Simulation summary

Formula & System & Method & Remark & O 1s binding energy shift in the initial-state approximation, relative to the O mean in the pristine film [eV] & Defect-induced initial-state shift in the O 1s binding energy of the same atom [eV] \\
\hline
amorphous InGaZnO4 cooled from the melt at 270 K/ps & O atom (bonded to 1 In and 2 Ga; 2.72 Å from the defect) at interstitial H (charge -1; as H on metal; nearest metals Ga at 1.6 Å, Zn at 3.0 Å, In at 3.0 Å, Zn at 3.1 Å and Ga at 3.2 Å) & r²SCAN & not checked against measurements; a learned potential made the glass; usually not the lowest form at this charge; includes a lasting rearrangement of the glass; without the cell's charged background, about 0.2 eV higher per unit of positive charge; with the core hole its sign may differ & -0.53 & -0.11 \\